Simulation summary

Na₃NbS₂Se₂ in Fmm2 | PBEsol+DMFT | long-time d-shell moment in the paramagnet (maximum over sites): 0.000 Bohr magnetons | maximum equal-time d-shell moment: 1.652 Bohr magnetons
ordered In₀.₅Ga₀.₅Se in R-3m | MS2 (remark: doubtful: it includes the strain energy of another functional's geometry) | heat of formation: -0.39 eV/atom
PdGe in P2₁3 | LDA | D(E) averaged from about 0.2 eV below to about 0.2 eV above E_F: 0.317 states/eV per atom
MgZnO2 in P-3m1, +0.5% uniaxial strain along [0001] | r2SCAN | avg. transverse strain ε_T: -0.115 %
Zr₃ScAu₄ in I4mm | HSE06 | D(E) averaged from about 0.2 eV below to about 0.2 eV above E_F: 0.465 states/eV per atom
ScGaAlN₃ in Imm2, -0.75% uniaxial strain along [010] | SCAN+rVV10 | strain energy per atom: 0.572 meV atom⁻¹ | uniaxial normal stress (compression negative): -2.504 GPa
Ag₂AuTlTiO₄ in P-42m | TPSS | calculated band-gap energy: 0.44 eV
GaPOS3 in P1 | r2SCAN (remark: doubtful: two programs disagree under PBEsol) | hole effective mass (harmonic mean over directions): 1.521 mₑ